Computed values

Within DFT-PBEsol, the band of the bend of CH bonded to two C and Hf (the 4th highest in wavenumber of 4 such; 4 modes per cell) at the reacting site after the step O-H* + Hf(MeCp)2Me(OMe) → O-Hf(MeCp)2Me* + MeOH on α-cristobalite SiO2(101) with a single-silanol density of 4.9 nm⁻² (slab model with a cell area of 1.6 nm²) (remark: not checked against measurements; the product may have lower forms; rough, from few k-points) is found to have a per-cell infrared absorption intensity summed over x and y in the surface plane of 150 km/mol.
The reaction Hf* + 4 Cl* + 3 CH3COOH(g) → Hf vacancy + HfCl(CH3COO)3(g) + 3 HCl(g) at a top Hf atom (originally bonded to 4 O and 3 Cl) on Cl-terminated (-111) surface of monoclinic HfO2 with 9.2 Cl atoms per nm² (in-plane supercell area: 1.31 nm2) was studied in RPBE//r2SCAN+rVV10 (remark: r2SCAN+rVV10 missed its lab check on which materials etch; includes the strain of a crowded layer; may include a rearrangement of the surface), where its ΔE_rxn per atom removed (overall reaction) equals -2.12 eV.